formula	space group	case	method	remark	result
heterostructure of Al<sub>2</sub>O<sub>3</sub> on 4H-SiC with (0001) substrate orientation	-	C dangling bond (backed by three Si) with added F (charge 0; 0.4 Å into the 4H-SiC from the interface at the C face (000-1) of 4H-SiC; nearest its centre are C at 0.7 Å, F at 0.7 Å and Si at 2.1 Å) in a stack	PBEsol on HSE06 geometries	atoms' shifts narrowly missed their lab check; one small model of the interface; includes a wider rearrangement of the stack	initial-state C 1s binding-energy shift caused by the defect (one atom 0.7 Å from the defect's centre) 2.14 eV; initial-state Si 2p binding-energy shift caused by the defect (one atom 2.1 Å from the defect's centre) 0.09 eV; initial-state Si 2p binding-energy shift caused by the defect (one atom 2.2 Å from the defect's centre) 0.16 eV; initial-state Si 2p binding-energy shift caused by the defect (one atom 2.3 Å from the defect's centre) 0.25 eV; initial-state Al 2p binding-energy shift caused by the defect (one atom 2.5 Å from the defect's centre) 0.26 eV; initial-state O 1s binding-energy shift caused by the defect (one atom 2.8 Å from the defect's centre) -0.12 eV
p(2×2)-O/Pt(111) (0.25 ML, fcc hollow)	-	O atom (in OH; bonded to H, and to Pt of the surface) of reacted acetic acid (split into C2H3O (on O and Pt) and OH (on Pt)), adsorption density 0.94 nm⁻²	PBEsol ΔSCF on r2SCAN+rVV10 geometries	other products may be lower	core-level O 1s binding energy (from the Fermi level, calibrated to one measured line) 529.50 eV
fcc Rh Σ9 (114)[1-10] symmetrical tilt grain boundary with Sn impurity	-	solute concentration at the boundary of 1 atom/1.23 nm²	r2SCAN	this method missed its lab check	segregation energy from a substitutional site in bulk Rh (negative if bound) (most stable site) -0.64 eV
HfO2	Pca21	Mg on Hf's site next to Si on Hf's site, charge -1, spin 1/2, about C1 symmetry, nucleus: O with 1 Si at 1.89 Å and 2 Hf at 2.09 to 2.21 Å, 2.19 Å from the atom with the most spin	r2SCAN on HSE06 geometries	this charge is never the stable one; the electron may be partly the host's own; in a test radical the isotropic part was over 25% off the all-electron value	isotropic ¹⁷O hyperfine coupling a -65.9 MHz; axial ¹⁷O hyperfine coupling b (A∥ = a + 2b) -43.9 MHz